Relaxed structures from a DFT study of an ordered monolayer of the alcohol C18H38O (R-OH → RO* + ½ H2, R = octadecyl) on bare RuAl(110)

They can include metastable forms, forms that only their symmetry keeps from distorting, and reference structures, such as a clean host or a free molecule. Many lattices were held, and may come from another functional. Learned potentials proposed many of the starting structures, and made any amorphous part.

A slab (20 Al, 36 C, 74 H, 2 O and 20 Ru atoms), relaxed in rev-vdW-DF2 with the first 20 atoms held:
152
Lattice="2.9768 8.4196 0 -5.9535 4.2098 0 0 0 48" pbc="T T F"
Ru -2.977 2.105 1
Ru 0 2.105 1
Al -4.465 4.21 1
Al -1.488 4.21 1
Al 1.488 4.21 1
Ru -2.977 6.315 1
Ru 0 6.315 1
Al -1.488 8.42 1
Al 1.488 8.42 1
Ru -2.977 10.524 1
Ru 0 0 3.105
Al -1.488 2.105 3.105
Ru -2.977 4.21 3.105
Ru 0 4.21 3.105
Al -4.465 6.315 3.105
Al -1.488 6.315 3.105
Al 1.488 6.315 3.105
Ru -2.977 8.42 3.105
Ru 0 8.42 3.105
Al -1.488 10.524 3.105
Al -4.472 4.202 5.187
Al -1.49 4.211 5.184
Ru -2.983 6.308 5.201
Ru -0.002 6.308 5.21
Al -4.459 8.422 5.179
Al -1.491 8.406 5.187
Al 1.494 8.4 5.186
Ru -2.961 10.522 5.212
Ru -0.017 2.114 5.259
Ru 0.01 10.512 5.276
Ru -2.984 4.315 7.261
Ru -0.01 4.303 7.264
Al -4.492 6.348 7.343
Al 1.514 6.334 7.292
Al -1.501 6.368 7.317
Ru -2.988 8.433 7.277
Ru 0.017 8.377 7.257
Ru -2.958 12.578 7.279
Al -1.477 10.538 7.398
Al -1.508 2.143 7.507
O 0.036 2.098 8.714
O -0.056 10.158 8.736
H 0.961 4.329 9.448
H -0.933 8.76 9.992
C 0.378 2.397 10.106
C -0.275 9.643 10.091
H -0.65 4.291 10.209
C 0.378 3.902 10.303
H -4.569 6.184 10.287
H -2.869 4.06 10.381
H 0.701 9.3 10.471
H -1.875 11.003 10.579
H -0.342 1.878 10.76
H 1.645 6.312 10.769
C -0.909 10.676 11.01
C -2.997 3.461 11.307
H 0.015 6.324 11.445
H -1.991 3.099 11.59
C 1.016 4.412 11.59
C 1.039 5.942 11.62
H -3.903 8.233 11.675
H -2.473 6.151 11.831
H -1.147 10.15 11.957
H 2.167 8.432 12.129
H -4.522 4.735 12.184
C -3.515 4.352 12.435
H 0.464 4.032 12.473
C -2.577 5.52 12.738
H 0.518 8.393 12.775
H -1.565 5.123 12.948
C 1.577 6.516 12.927
C 1.551 8.042 12.964
H -3.341 10.37 13.094
H -1.985 8.171 13.269
H -3.642 3.74 13.351
H -0.359 2.141 13.496
H -4.041 6.775 13.723
H 0.979 6.124 13.774
C -3.023 6.388 13.913
H -2.011 2.078 14.129
C -2.079 7.557 14.189
C -0.976 1.735 14.323
C 2.048 8.629 14.281
H -1.064 7.168 14.4
H -2.869 12.499 14.471
H -1.492 10.226 14.679
H -3.1 5.76 14.823
H 0.096 4.247 14.89
H 1.437 8.224 15.113
H -3.548 8.831 15.134
C -2.531 8.449 15.344
H -1.555 4.187 15.521
C -1.594 9.626 15.607
C -0.489 2.309 15.651
C -0.523 3.834 15.711
H 0.544 1.959 15.844
H -0.58 9.245 15.837
H -4.004 3.892 16.079
H 0.56 6.329 16.291
H -2.618 7.84 16.265
H -1.109 1.898 16.472
H -3.081 10.91 16.509
C -2.066 10.533 16.741
H -1.088 6.274 16.933
C -4.113 3.296 17.008
C -0.031 4.391 17.045
C -0.057 5.916 17.115
H 0.999 4.032 17.234
H -3.1 2.919 17.25
H -3.559 5.986 17.487
H 1.03 8.414 17.709
H -2.168 9.935 17.669
H -0.653 3.978 17.864
H -5.61 4.582 17.891
C -4.599 4.204 18.136
H -0.621 8.345 18.34
C -3.67 5.384 18.411
C 0.444 6.467 18.448
C 0.411 7.992 18.526
H 1.477 6.112 18.627
H -2.658 5.005 18.651
H -3.094 8.061 18.91
H -4.713 3.607 19.062
H -1.507 2.084 19.161
H 0.798 2.473 19.297
H -0.17 6.048 19.269
C -4.152 6.289 19.545
H -0.195 10.402 19.749
C -3.206 7.454 19.83
C 0.898 8.54 19.866
C -2.139 1.644 19.958
H 1.935 8.201 20.05
H -2.197 7.058 20.058
H -2.662 10.136 20.275
H -4.28 5.686 20.465
H -1.194 4.198 20.621
H 0.287 8.101 20.679
H 1.271 4.523 20.765
C -3.662 8.358 20.975
C -2.727 9.545 21.209
C -1.696 2.192 21.315
H -2.845 4.043 21.261
C -1.802 3.713 21.403
H -1.706 9.169 21.402
H -0.654 1.877 21.512
H -3.741 7.762 21.905
H -2.311 1.73 22.11
H 1.772 6.633 22.189
H -1.459 4.093 22.377
C -3.166 10.45 22.358
H -2.49 11.313 22.476
H -3.176 9.9 23.313
